compound  symmetry  functional  vibrational Helmholtz energy A$_{vib}$ at 50 K [meV atom⁻¹]  vibrational Helmholtz energy A$_{vib}$ at 100 K [meV atom⁻¹]  vibrational Helmholtz energy A$_{vib}$ at 200 K [meV atom⁻¹]  vibrational Helmholtz energy A$_{vib}$ at 298 K [meV atom⁻¹]  vibrational Helmholtz energy A$_{vib}$ at 600 K [meV atom⁻¹]  vibrational Helmholtz energy A$_{vib}$ at 1000 K [meV atom⁻¹]
tetragonal CuLi$_3$O$_3$  P4$_2$/mnm  r²SCAN  77  76  70  58  -14  -163